[r2SCAN+rVV10] FSG (SiOF) with 7 at.% F (modeled as Si36F8O68), one Xe atom, in one cell's bottleneck window, ringed by 10 silicon and 10 oxygen atoms, centered 1.17 Å from the nearest atom of the unperturbed matrix, closest approach 2.80 Å between xenon and fluorine (remark: the glass is a bond-switching model): length of the hop over the barrier = 5.4 Å, largest net move of an atom of the glass in the hop over the barrier = 0.4 Å, barrier of that single hop from its shallower side (at coarser settings) = 1.57 eV, barrier of that single hop from its deeper side (at coarser settings) = 1.79 eV
[r2SCAN+rVV10] carbon-doped oxide (SiCOH) with one CH3 per Si (amorphous Si22C22O33H66 model), one CH4 molecule, at the bottleneck of one simulation cell, centered 1.79 Å from the nearest atom of the unperturbed glass, shortest guest–host contact H···O 2.25 Å (remark: the glass is a bond-switching model; one of the path's saddles is unconfirmed, so the barrier may be too low; a lower path may be missing): length of the hop over the barrier = 2.5 Å, largest net move of an atom of the glass in the hop over the barrier = 2.2 Å, barrier of that single hop from its shallower side (at coarser settings) = 0.02 eV, barrier of that single hop from its deeper side (at coarser settings) = 0.17 eV
[r2SCAN+rVV10] organosilicate glass (SiCOH) with one methyl group to three Si (modelled as Si30C10O55H30), one HF molecule, at one cell's bottleneck, centred 2.55 Å from the nearest atom of the undisturbed glass, closest contact H to O 2.01 Å (remark: the glass is a bond-switching model; a lower path may be missing): length of the hop over the barrier = 1.1 Å, largest net move of an atom of the glass in the hop over the barrier = 0.1 Å, barrier of that single hop from its shallower side (at coarser settings) = 0.05 eV, barrier of that single hop from its deeper side (at coarser settings) = 0.24 eV
[r2SCAN+rVV10] borosilicate glass with four B to 15 Si (modelled as Si30B8O72), one H2 molecule, at one cell's bottleneck, in a ring of 8 Si, 2 B and 10 O atoms, centred 2.05 Å from the nearest atom of the undisturbed glass, closest contact H to O 2.27 Å (remark: the glass is a bond-switching model): length of the hop over the barrier = 5.8 Å, largest net move of an atom of the glass in the hop over the barrier = 0.2 Å, barrier of that single hop from its shallower side (at coarser settings) = 0.34 eV, barrier of that single hop from its deeper side (at coarser settings) = 0.48 eV
[r2SCAN+rVV10] amorphous SiBCN with 8% H (modelled as Si28B24N54C8H10), one N2 molecule, at one cell's bottleneck, in a ring of 3 Si, 2 B, 1 C and 4 N atoms, centred 1.17 Å from the nearest atom of the undisturbed glass, closest contact N to N 2.26 Å (remark: the glass is a bond-switching model; for the intact gas, which may also react with the glass; counted from a lower form of the glass): length of the hop over the barrier = 6.7 Å, largest net move of an atom of the glass in the hop over the barrier = 0.7 Å, barrier of that single hop from its shallower side (at coarser settings) = 3.03 eV, barrier of that single hop from its deeper side (at coarser settings) = 4.29 eV
[r2SCAN+rVV10] amorphous-phase Si2N2O, one He atom, single-cell bottleneck in a ring containing 6 silicon, 4 nitrogen and 2 oxygen atoms, center-to-nearest-atom distance 1.88 Å in the pristine glass, closest approach 2.02 Å between He and O (remark: a learned potential made the glass): length of the hop over the barrier = 6.2 Å, largest net move of an atom of the glass in the hop over the barrier = 0.1 Å, barrier of that single hop from its shallower side (at coarser settings) = 0.75 eV, barrier of that single hop from its deeper side (at coarser settings) = 1.16 eV
[r2SCAN+rVV10] a-C:H network whose H atomic fraction is 36% (represented by C96H54), one N2 molecule, bottleneck of a single cell, C26 ring, center 1.4 Å from nearest unperturbed host atom, min. contact N–H 1.69 Å (remark: the glass is a bond-switching model; for the intact gas, which may also react with the glass): length of the hop over the barrier = 10.4 Å, largest net move of an atom of the glass in the hop over the barrier = 0.0 Å, barrier of that single hop from its shallower side (at coarser settings) = 2.58 eV, barrier of that single hop from its deeper side (at coarser settings) = 2.58 eV
[r2SCAN+rVV10] amorphous-phase Al2SiO5, one triplet O2 molecule, at the bottleneck of one cell, ring of 4 Al, 2 Si and 6 O atoms, centered 1.46 Å from the nearest atom of the unperturbed glass, shortest contact O–O 2.38 Å (remark: a learned potential made the glass; the search can miss sites where the gas takes an electron or reacts): length of the hop over the barrier = 3.7 Å, largest net move of an atom of the glass in the hop over the barrier = 0.6 Å, barrier of that single hop from its shallower side (at coarser settings) = 0.54 eV, barrier of that single hop from its deeper side (at coarser settings) = 2.17 eV
[r2SCAN+rVV10] a-SiN:H with 20 at.% H (Si44N62H26 model), one Xe atom, in one cell's bottleneck window, ringed by 9 silicon and 9 nitrogen atoms, centered 1.68 Å from the nearest atom of the unperturbed matrix, closest approach 2.42 Å between xenon and hydrogen (remark: the glass is a bond-switching model): length of the hop over the barrier = 5.0 Å, largest net move of an atom of the glass in the hop over the barrier = 0.8 Å, barrier of that single hop from its shallower side (at coarser settings) = 0.27 eV, barrier of that single hop from its deeper side (at coarser settings) = 3.73 eV
[r2SCAN+rVV10] Si32C16O48H32 model of organosilicate glass (SiCOH) in which one bridge in four is CH2, one Xe atom, bottleneck ring of one model cell (10 Si, 3 C, 7 O), center-to-nearest-atom distance 1.27 Å in the undisturbed glass, minimum contact distance 2.57 Å (Xe···H) (remark: the glass is a bond-switching model): length of the hop over the barrier = 6.4 Å, largest net move of an atom of the glass in the hop over the barrier = 0.9 Å, barrier of that single hop from its shallower side (at coarser settings) = 0.90 eV, barrier of that single hop from its deeper side (at coarser settings) = 2.29 eV
[r2SCAN+rVV10] borophosphosilicate glass with three B and two P to 14 Si (modelled as Si28B6P4O75), one Kr atom, at one cell's bottleneck, in a ring of 5 Si, 2 B and 7 O atoms, centred 2.01 Å from the nearest atom of the undisturbed glass, closest contact Kr to O 2.63 Å (remark: the glass is a bond-switching model; bonds of the glass change; counted from a lower form of the glass): length of the hop over the barrier = 4.2 Å, largest net move of an atom of the glass in the hop over the barrier = 0.6 Å, barrier of that single hop from its shallower side (at coarser settings) = 1.17 eV, barrier of that single hop from its deeper side (at coarser settings) = 1.80 eV
[r2SCAN+rVV10] densified a-SiO2, one CO molecule, at the critical doorway of a single cell, a ring made of 7 Si and 7 O, centred 1.92 Å from the nearest atom in the unperturbed glass structure, O–O closest approach of 2.35 Å (remark: the glass is a bond-switching model): length of the hop over the barrier = 5.9 Å, largest net move of an atom of the glass in the hop over the barrier = 0.3 Å, barrier of that single hop from its shallower side (at coarser settings) = 1.49 eV, barrier of that single hop from its deeper side (at coarser settings) = 1.98 eV
[r2SCAN+rVV10] hydrogenated amorphous SiC with 42 atomic percent hydrogen (simulated as Si40C44H60), one HCl molecule, one cell, at the bottleneck, ring composition Si10C10, d(center–nearest atom, pristine glass) = 1.63 Å, contact d_min = 1.46 Å (H···H) (remark: the glass is a bond-switching model; for the intact gas, which may also react with the glass): length of the hop over the barrier = 6.4 Å, largest net move of an atom of the glass in the hop over the barrier = 1.1 Å, barrier of that single hop from its shallower side (at coarser settings) = 1.46 eV, barrier of that single hop from its deeper side (at coarser settings) = 2.69 eV
[r2SCAN+rVV10] amorphous Si3N4, one Ar atom, at one cell's bottleneck, in a ring of 5 Si and 5 N atoms, centred 2.03 Å from the nearest atom of the undisturbed glass, closest contact Ar to Si 2.40 Å (remark: a learned potential made the glass; bonds of the glass change): length of the hop over the barrier = 3.6 Å, largest net move of an atom of the glass in the hop over the barrier = 1.1 Å, barrier of that single hop from its shallower side (at coarser settings) = 1.08 eV, barrier of that single hop from its deeper side (at coarser settings) = 3.96 eV
[r2SCAN+rVV10] hydrogenated amorphous silicon carbonitride (a-SiCN:H, 39 at.% H, Si36N22C28H54 cell), one CO2 molecule, at the bottleneck of one simulation cell, centered 2.18 Å from the nearest atom of the unperturbed glass, shortest guest–host contact O···H 2.37 Å (remark: the glass is a bond-switching model; for the intact gas, which may also react with the glass; the top is approximate, as no saddle converged): length of the hop over the barrier = 2.8 Å, largest net move of an atom of the glass in the hop over the barrier = 0.6 Å, barrier of that single hop from its shallower side (at coarser settings) = 0.01 eV, barrier of that single hop from its deeper side (at coarser settings) = 0.32 eV
[r2SCAN+rVV10] H-containing amorphous SiOCN (11 at.% H, simulated as Si40O40N18C10H14), one Cl2 molecule, at the bottleneck of one simulation cell, in a ring of 8 Si, 1 C, 2 N and 5 O atoms, centered 2.14 Å from the nearest atom of the unperturbed glass, shortest contact Cl–H 2.41 Å (remark: the glass is a bond-switching model; for the intact gas, which may also react with the glass): length of the hop over the barrier = 4.2 Å, largest net move of an atom of the glass in the hop over the barrier = 0.2 Å, barrier of that single hop from its shallower side (at coarser settings) = 0.40 eV, barrier of that single hop from its deeper side (at coarser settings) = 0.93 eV
[r2SCAN+rVV10] porous organosilicate glass (SiCOH) with a CH3:Si ratio of 2:3 (Si27C18O45H54 model), one Ar atom, at the bottleneck of one simulation cell, centered 3.16 Å from the nearest atom of the unperturbed glass, shortest guest–host contact Ar···H 3.19 Å (remark: the glass is a bond-switching model; the top is approximate, as no saddle converged): length of the hop over the barrier = 2.2 Å, largest net move of an atom of the glass in the hop over the barrier = 0.1 Å, barrier of that single hop from its shallower side (at coarser settings) = 0.00 eV, barrier of that single hop from its deeper side (at coarser settings) = 0.01 eV
[r2SCAN+rVV10] amorphous Ga2O3, one He atom, at one cell's bottleneck, in a ring of 5 Ga and 5 O atoms, centred 1.43 Å from the nearest atom of the undisturbed glass, closest contact He to O 2.12 Å (remark: a learned potential made the glass; bonds of the glass change): length of the hop over the barrier = 3.1 Å, largest net move of an atom of the glass in the hop over the barrier = 0.3 Å, barrier of that single hop from its shallower side (at coarser settings) = 0.52 eV, barrier of that single hop from its deeper side (at coarser settings) = 1.11 eV
[r2SCAN+rVV10] amorphous SiO2 with one OH group to six Si (modelled as Si36O75H6), one triplet O2 molecule, at one cell's bottleneck, in a ring of 11 Si and 11 O atoms, centred 1.69 Å from the nearest atom of the undisturbed glass, closest contact O to O 2.45 Å (remark: the glass is a bond-switching model; the search can miss sites where the gas takes an electron or reacts): length of the hop over the barrier = 2.9 Å, largest net move of an atom of the glass in the hop over the barrier = 0.6 Å, barrier of that single hop from its shallower side (at coarser settings) = 0.16 eV, barrier of that single hop from its deeper side (at coarser settings) = 0.67 eV
[r2SCAN+rVV10] amorphous-phase ZrO2, one Kr atom, single-cell bottleneck in a ring containing 5 zirconium and 5 oxygen atoms, center-to-nearest-atom distance 1.79 Å in the pristine glass, closest approach 2.52 Å between Kr and O (remark: a learned potential made the glass; bonds of the glass change; a lower path may be missing): length of the hop over the barrier = 4.0 Å, largest net move of an atom of the glass in the hop over the barrier = 1.3 Å, barrier of that single hop from its shallower side (at coarser settings) = 1.06 eV, barrier of that single hop from its deeper side (at coarser settings) = 1.61 eV
[r2SCAN+rVV10] Si42C10O64 model of amorphous silicon oxycarbide containing 9 at.% carbon and no hydrogen, one Ar atom, single-cell bottleneck in a ring containing 6 silicon, 1 carbon and 5 oxygen atoms, center-to-nearest-atom distance 1.79 Å in the pristine glass, closest approach 2.44 Å between Ar and O (remark: the glass is a bond-switching model): length of the hop over the barrier = 8.1 Å, largest net move of an atom of the glass in the hop over the barrier = 0.0 Å, barrier of that single hop from its shallower side (at coarser settings) = 3.30 eV, barrier of that single hop from its deeper side (at coarser settings) = 3.31 eV
[r2SCAN+rVV10] hydrogenated amorphous silicon carbonitride (a-SiCN:H, 21 at.% H, Si46N32C26H28 cell), one HCl molecule, one cell's permeation bottleneck, inside a 11 Si/5 C/6 N ring, center 1.77 Å from the nearest original glass atom position, tightest contact 1.42 Å from H to H (remark: the glass is a bond-switching model; for the intact gas, which may also react with the glass): length of the hop over the barrier = 4.9 Å, largest net move of an atom of the glass in the hop over the barrier = 0.4 Å, barrier of that single hop from its shallower side (at coarser settings) = 0.88 eV, barrier of that single hop from its deeper side (at coarser settings) = 1.02 eV
[r2SCAN+rVV10] amorphous-phase Si4O5N2, one Kr atom, single-cell bottleneck in a ring containing 8 silicon, 3 nitrogen and 5 oxygen atoms, center-to-nearest-atom distance 1.86 Å in the pristine glass, closest approach 2.57 Å between Kr and O (remark: a learned potential made the glass): length of the hop over the barrier = 6.9 Å, largest net move of an atom of the glass in the hop over the barrier = 0.2 Å, barrier of that single hop from its shallower side (at coarser settings) = 1.71 eV, barrier of that single hop from its deeper side (at coarser settings) = 1.86 eV